Within hybrid DFT (HSE06), Pt₄SnS₆Se₄ [#156] (at 0.5 GPa) is found to have a computed smallest direct gap of 1.350 eV.